Computed values

According to rev-vdW-DF2, ordered Ga0.75Al0.25Se0.5S0.5 (P3m1) has a mean atomic volume of 23.3 Å³/atom.